Calculated properties

When a vacancy–Sr defect pair (VO–SrHf) in m-HfO2 (charge -1, spin 1/2, on the O site with 3 Hf at a mean 2.08 Å, about C1 symmetry, nucleus: O with 3 Hf at 2.05 to 2.16 Å, 3.72 Å from the atom with the most spin) is calculated with HSE06, the local p-channel spin population (PAW-sphere projection) is 0.005 electrons.
When Al-site Pt (PtAl) in alpha-Al2O3 (charge -2, spin 1/2, about C1 symmetry, nucleus: O with 4 Al at 1.86 to 1.99 Å, 2.82 Å from the atom with the most spin) is calculated with HSE06 (remark: this charge is never the stable one), the local p-channel spin population (PAW-sphere projection) is 0.005 electrons.
We ran HSE06 on a Mg–As defect pair (MgGa–AsN) in wurtzite GaN (charge 0, spin 1/2, about C3v symmetry, nucleus: N with 3 Ga at 1.91 to 1.93 Å and 1 Mg at 2.00 Å, 3.24 Å from the atom with the most spin, mean of 3 alike) and found that its local p-channel spin population (PAW-sphere projection) is 0.045 electrons.